According to rev-vdW-DF2, Al(N(CH3)2)2Cp adsorbed on Al/Cu-terminated η2-CuAl(001) (axes b < c < a) (remark: an adsorbate's ring lies on the surface, and has nearly left its metal) has a zero-point energy change on adsorption (ΔZPE) of 0.03 eV, a Bader charge on the adsorbate (net) of -1.66 e, a ΔΦ upon adsorption (1 adsorbate per 1.48 nm²) of -0.76 eV and a top harmonic vibrational frequency of the adsorbed species of 3076 1/cm. At the rev-vdW-DF2 level, AlH2Cl adspecies on the Al termination of Ni2Al3(10-11) shows a zero-point energy change on adsorption (ΔZPE) of 0.04 eV, a Bader charge on the adsorbate (net) of -1.23 e, a ΔΦ upon adsorption (1 adsorbate per 1.21 nm²) of 0.44 eV and a top harmonic vibrational frequency of the adsorbed species of 1851 1/cm.